Computed values

crystal  symmetry  case  functional  remark  result
Gd$_2$Mn$_2$O$_7$  C2/m, No. 12  -  CHGNet 0.3.0 (machine-learned potential)  doubtful: it relaxed to a cell whose proportions differ from the given one's by over 8%  cell volume per atom 15 A^3/atom
FeCoNi$_2$  Pmmm, No. 47  -  DFT (PBEsol)  -  density ρ 9.103 g/cm3; mean distance to the closest neighbouring atom 2.421 Å; a-axis length 2.437 Å; length of lattice vector b 3.555 Å; length of lattice vector c 4.888 Å; ⟨d$_{NN}$⟩ (Ni site, 12-fold coordination) 2.465 Å
Al$_2$SSe$_2$  P$\bar{3}$m1, No. 164  -  HSE06 hybrid DFT  -  calculated bandgap 1.2 eV
ZnN$_6$  C2, No. 5  (001) in-plane biaxial strain of -1%  optPBE-vdW  doubtful  m$_e$* 1.74 m_0
ScPd$_6$Ge$_2$  P$\bar{6}$2m, No. 189  -  HSE06 hybrid DFT  -  calculated bandgap 0.0 eV
InAl3PAs3  Pmm2  -0.8% uniaxial strain along [001]  DFT (PBEsol)  -  strain energy per atom 0.302 meV/atom; stress along the uniaxial loading direction (positive for tension) -0.503 GPa
CdSn$_5$O$_6$  -  atomically thin sheet, strained -1.6% along both in-plane axes  r2SCAN+rVV10  doubtful  CBM depth below vacuum 3.4 eV
Ba$_2$ZnWO$_6$ (barium zinc tungstate)  Fm$\bar{3}$m, No. 225  -  RS-DDH  -  calculated lowest direct band-gap energy E$_{dir}$ 4.887 eV
SeO$_2$ (selenium dioxide)  Fdd2, No. 43  -  TASK  -  calculated bandgap 3.3 eV
Mg$_2$Mn$_2$S$_3$Se  Cm, No. 8  uniaxial strain ∥ [001]: +2%  MS2  -  magnetic moment per atom 0.0 Bohr magnetons per atom
Pd$_2$PtB$_2$  C2, No. 5  -  DFT-LDA  doubtful: it includes the strain energy of another functional's geometry  ΔE$_f$ -0.2 eV atom⁻¹
K$_2$TlPO$_4$  Imm2, No. 44  -  r2SCAN meta-GGA  -  calculated bandgap 4.2 eV
Fe$_3$Ni$_7$  C2/m, No. 12  (001) in-plane biaxial strain of +1.5%  HSE06 hybrid DFT  -  calculated bandgap 0.0 eV
Co4Ru5  I4/mmm  -  r2SCAN meta-GGA  -  a-axis length 7.711 Å; length of lattice vector c 3.662 Å; density ρ 11.30 g/cm3; mean distance to the closest neighbouring atom 2.538 Å; smallest first-neighbour distance of cobalt 2.525 Å; maximum first-shell Co–neighbour separation r$_{max}$ 2.593 Å
Mo$_3$V  Cmcm, No. 63  -  DFT (PBEsol)  -  cell volume per atom 15 A^3/atom
half-Heusler HfPtPb  -  -  PET-OMAD-S (machine-learned potential)  -  min. optical phonon freq. at Γ (imag. as negative) 130.9 1/cm
TaFe$_4$Hg  F$\bar{4}$3m, No. 216  -  HSE06 hybrid DFT  -  calculated bandgap 0.0 eV
C$_4$Cl$_3$CoO$_4$Sn  R3, No. 146  -  MACE-MPA-0+D3(BJ) (machine-learned potential)  without LO-TO splitting  maximum zone-center phonon frequency (no LO-TO splitting) 2088 1/cm
La$_3$ScPt$_4$  P4/mmm, No. 123  -  DFT (PBEsol)  -  Hill-averaged shear modulus G$_H$ 22.00 GPa; isotropic Young's modulus in the Voigt–Reuss–Hill (VRH) scheme 61.71 GPa; stiffness matrix element C11 129.0 GPa; stiffness matrix element C12 85.10 GPa; stiffness matrix element C13 92.13 GPa; stiffness matrix element C33 164.9 GPa
Pt$_5$PdCo$_6$  Immm, No. 71  (001) in-plane biaxial strain of +1.6%  EAM (force field)  -  average in-plane normal stress (+ tensile, − compressive) 3.071 GPa
Ga$_6$N$_3$P$_2$As  Pmm2, No. 25  -  r2SCAN+D4  doubtful: it includes the strain energy of another functional's geometry  ΔE$_f$ -0.4 eV atom⁻¹
CsScHgF$_6$  P312, No. 149  -  r2SCAN meta-GGA  doubtful  hole eff. mass (directional harmonic avg.) 6.333 m_0
GaAl$_3$SbPAs$_2$  Amm2, No. 38  -  DD-r2SCANH  -  calculated bandgap 1.5 eV
VNi$_3$Si$_2$  P$\bar{6}$m2, No. 187  -  r2SCAN meta-GGA  -  density of states N(E) averaged over approximately E$_F$ ± 0.2 eV 0.688 states/eV per atom